{"formula": "BaNbNO2", "sg": "P4mm", "xc": "DFT-HSE06", "calculated minimum direct energy gap [eV]": 3.258}